{"formula": "PdCu contact to H-terminated diamond (001)", "xc": "r²SCAN with HSE06 band edges", "remark": "this method failed its lab check", "electron barrier [eV]": 4.90, "hole barrier [eV]": 0.39}
{"formula": "rhombohedral NaHoS2 (10-14)/c-BN (100) junction", "xc": "r²SCAN+rVV10", "work of separation [J/m²]": 0.99, "shortest distance across [Å]": 1.90, "interface dipole [eV]": -0.87}
{"formula": "interface between Ta (110) and BaO (001)", "xc": "r²SCAN+rVV10 with HSE06 band edges", "electron barrier [eV]": -0.35}
{"formula": "Pmc21 InGaN2(100) [wurtzite (11-20)] on C2/c NdB3O6(10-1)", "xc": "r²SCAN+rVV10", "work of separation [J/m²]": 0.83, "shortest distance across [Å]": 1.55, "interface dipole [eV]": 0.20}
{"formula": "hexagonal Pt2B (0001)/tetragonal HfO2 (001) junction", "xc": "r²SCAN+rVV10", "remark": "this method failed a lab check: work of separation", "work of separation [J/m²]": 1.44}
{"formula": "cubic Ir (110)/cubic RuSi (110) junction", "xc": "r²SCAN+rVV10", "remark": "this method failed a lab check: work of separation", "work of separation [J/m²]": 5.34}
{"formula": "P6/mmm YSi2(10-10) on P21/m HfSe3(001)", "xc": "r²SCAN+rVV10 with HSE06 band edges", "remark": "this method failed a lab check: a barrier's change between two metals on one substrate", "electron barrier [eV]": 0.44, "hole barrier [eV]": 0.38}
{"formula": "RhSi contact to InAs (001)", "xc": "r²SCAN with HSE06 band edges", "remark": "this method failed a lab check: a barrier's change between two contacts on one III–V crystal; this method failed a lab check: a barrier's change between two nitrides or other such compounds on Si or Ge", "electron barrier [eV]": -0.33, "hole barrier [eV]": 0.58}